Calculated properties

transition-state theory on r2SCAN+rVV10 predicts that the reaction Mo(CO)6 → Mo(CO)5* + CO at a full inhibitor layer of butanoic acid (bound by nPrCOOH + NH2* → C4H7O2* + NH3; 4.3 per nm²), less one molecule per cell, on amorphous Si3N4 with 4.3 NH2 and 4.3 NH per nm² (1.16 nm² cell, gas at 10 Pa) (remark: not checked against measurements; an unconfirmed saddle; its edge-sharing tetrahedra may be unusually reactive; one patch of a glass that a learned potential made; the slab has a lower form; with estimated vibrations) has a log10 of the attempt frequency for reaction from the adsorbed state in s⁻¹ at 250 °C of 12.2 and a log10 k_fwd (k_fwd in s⁻¹, adsorbed reactant) at 250 °C of -4.1.
transition-state theory on r2SCAN+rVV10 gives the reaction Ru(acac)2(CO)2 → Ru(acac)2(CO)* + CO (Ru(acac)2(CO)2 = bis(acetylacetonato)dicarbonylruthenium) at a full inhibitor layer of acetic acid (bound by AcOH + OH* → C2H3O2* + H2O; 3.4 per nm²), less one molecule per cell, on amorphous SiO2 with 4.1 OH per nm² (1.45 nm² cell, gas at 10 Pa) (remark: not checked against measurements; one patch of a glass that a learned potential made; the slab has a lower form; with estimated vibrations) a log10 of the attempt frequency for reaction from the adsorbed state in s⁻¹ at 250 °C of 11.0 and a log10 k_fwd (k_fwd in s⁻¹, adsorbed reactant) at 250 °C of -9.4.
transition-state theory on r2SCAN+rVV10 gives the reaction GeH4 → GeH3* + H* on a-HfO2 (6.7 OH/nm²) (10 Pa gas pressure, 1.19 nm² cell) (remark: this method missed its lab check on sticking probabilities; one patch of a glass that a learned potential made; with estimated vibrations) a log10 of the attempt frequency for reaction from the adsorbed state in s⁻¹ at 250 °C of 10.3 and a log10 k_fwd (k_fwd in s⁻¹, adsorbed reactant) at 250 °C of -2.5.
transition-state theory on r2SCAN+rVV10 predicts that the reaction Mo(CO)6 → Mo(CO)5* + CO at a full inhibitor layer of butanoic acid (bound by nPrCOOH + OH* → C4H7O2* + H2O; 4.5 per nm²) on a-Al2O3 (7.2 OH/nm²) (10 Pa gas pressure, 1.11 nm² cell) (remark: not checked against measurements; a surface atom is drawn up, over an unknown barrier; from a constrained structure, not a true saddle; one patch of a glass that a learned potential made; the slab has a lower form; with estimated vibrations) has a log10 of the attempt frequency for reaction from the adsorbed state in s⁻¹ at 250 °C of 12.3 and a log10 k_fwd (k_fwd in s⁻¹, adsorbed reactant) at 250 °C of -35.7.
transition-state theory on r2SCAN+rVV10 predicts that the reaction MoCl5 → MoCl5* (between the inhibitors) at a full inhibitor layer of trimethoxy(propyl)silane (bound by Si(nPr)(OMe)3 → SiC6H15O3* + ½ H2; 1.8 per nm²) on bare Pt(111) (1.67 nm² cell, gas at 10 Pa) (remark: not checked against measurements; from a constrained structure, not a true saddle; the adsorbed precursor is ionized, so this holds only at about one per cell; the inhibitors move aside, over an unknown barrier; the top may be a constrained point on the way into the layer; with estimated vibrations) has a log10 of the attempt frequency for reaction from the adsorbed state in s⁻¹ at 400 °C of 12.2 and a log10 k_fwd (k_fwd in s⁻¹, adsorbed reactant) at 400 °C of 10.0.
transition-state theory on r2SCAN+rVV10 predicts that the reaction [C6H17N2Si]* + RuCp2 → C5H5* + [C6H17N2Si]Ru(C5H5)* (RuCp2 = bis(cyclopentadienyl)ruthenium) at a full inhibitor layer of bis(dimethylamino)dimethylsilane (bound by SiMe2(NMe2)2 → SiC6H17N2* + ½ H2; 1.9 per nm²) on clean ruthenium (0001) surface (10 Pa gas pressure, 1.57 nm² cell) (remark: not checked against measurements; an unconfirmed saddle; with estimated vibrations) has a log10 of the attempt frequency for reaction from the adsorbed state in s⁻¹ at 250 °C of 12.1 and a log10 k_fwd (k_fwd in s⁻¹, adsorbed reactant) at 250 °C of -10.1.
transition-state theory on r2SCAN+rVV10 predicts that the reaction HfCl4 → HfCl3* + Cl* at a full inhibitor layer of butylphosphonic acid (bound by BuPO3H2 → PC4H10O3* + ½ H2; 5.9 per nm²), less one molecule per cell, on clean molybdenum (110) surface (10 Pa gas pressure, 1.54 nm² cell) (remark: not checked against measurements; a lower path may exist; an unconfirmed saddle; the reference layer relaxed to a lower form; the top may be a constrained point on the way into the layer; with estimated vibrations) has a log10 of the attempt frequency for reaction from the adsorbed state in s⁻¹ at 250 °C of 12.5 and a log10 k_fwd (k_fwd in s⁻¹, adsorbed reactant) at 250 °C of -3.6.
transition-state theory on r2SCAN+rVV10 predicts that the reaction pyrrole → C4H4N* + H* (by C-H scission) on clean copper (111) surface (10 Pa gas pressure, 0.88 nm² cell) (remark: this method missed its lab check on sticking probabilities; with estimated vibrations) has a log10 of the attempt frequency for reaction from the adsorbed state in s⁻¹ at 250 °C of 12.8 and a log10 k_fwd (k_fwd in s⁻¹, adsorbed reactant) at 250 °C of 1.0.
transition-state theory on r2SCAN+rVV10 predicts that the reaction Ru(tmm)(CO)3 → Ru(tmm)(CO)2* + CO (Ru(tmm)(CO)3 = tricarbonyl(trimethylenemethane)ruthenium) at a full inhibitor layer of butanethiol (bound by BuSH + OH* → C4H9S* + H2O; 5.2 per nm²) on amorphous InGaZnO4 with 6.9 OH per nm² (1.16 nm² cell, gas at 10 Pa) (remark: not checked against measurements; from a constrained structure, not a true saddle; one patch of a glass that a learned potential made; the slab has a lower form; with estimated vibrations) has a log10 of the attempt frequency for reaction from the adsorbed state in s⁻¹ at 250 °C of 13.1 and a log10 k_fwd (k_fwd in s⁻¹, adsorbed reactant) at 250 °C of -43.7.
transition-state theory on r2SCAN+rVV10 predicts that the reaction [S]* + Mo(MeCp)(CO)2(NO) → [S]Mo(MeCp)(CO)(NO)* + CO (Mo(MeCp)(CO)2(NO) = dicarbonyl(methylcyclopentadienyl)(nitrosyl)molybdenum) at a full inhibitor layer of butanethiol (bound by BuSH → C4H9* + S* + ½ H2; 2.7 per nm²) on clean tungsten (110) surface (10 Pa gas pressure, 1.48 nm² cell) (remark: not checked against measurements; with estimated vibrations) has a log10 of the attempt frequency for reaction from the adsorbed state in s⁻¹ at 250 °C of 8.9 and a log10 k_fwd (k_fwd in s⁻¹, adsorbed reactant) at 250 °C of -6.7.
transition-state theory on r2SCAN+rVV10 gives the reaction Ru(EtCp)2 → Ru(EtCp)* + EtCp* (Ru(EtCp)2 = bis(ethylcyclopentadienyl)ruthenium) at a full inhibitor layer of acetic acid (bound by AcOH → C2H3O2* + ½ H2; 6.8 per nm²) on clean cobalt (0001) surface (10 Pa gas pressure, 1.47 nm² cell) (remark: not checked against measurements; a structure isn't fully relaxed; a surface atom is drawn up, over an unknown barrier; from a constrained structure, not a true saddle; with estimated vibrations) a log10 of the attempt frequency for reaction from the adsorbed state in s⁻¹ at 250 °C of 13.1 and a log10 k_fwd (k_fwd in s⁻¹, adsorbed reactant) at 250 °C of -37.3.
transition-state theory on r2SCAN+rVV10 predicts that the reaction H2 → H* + H* on native copper oxide modeled as Cu2O(100) with 5.6 bridging OH nm⁻² (10 Pa gas pressure, 1.43 nm² cell) (remark: this method missed its lab check on barriers; a higher saddle may lie on the way; a lower path may exist; with estimated vibrations) has a log10 of the attempt frequency for reaction from the adsorbed state in s⁻¹ at 250 °C of 9.6 and a log10 k_fwd (k_fwd in s⁻¹, adsorbed reactant) at 250 °C of -2.6.